First-principles data

| formula | case | theory | result |
|---|---|---|---|
| MoW$_2$S$_3$Te$_3$ | isolated sheet | Stillinger-Weber (force field) | in-plane ⟨Y$_{2D}$⟩ 86.77 N/m |
| AlBP$_2$ | isolated sheet | PBE+D3 | in-plane ⟨Y$_{2D}$⟩ 82.85 N/m |
| boron nitride (BN) | isolated sheet | PBE+D3 | in-plane ⟨Y$_{2D}$⟩ 274.4 N/m |
| ordered In$_{0.5}$Ga$_{0.5}$Te$_{0.5}$Se$_{0.25}$S$_{0.25}$ | isolated sheet | PBE | in-plane ⟨Y$_{2D}$⟩ 49.51 N/m; alloy formation energy referenced to the corresponding In$_4$Te$_2$SeS and Ga$_4$Te$_2$SeS sheets 8.210 meV per atom |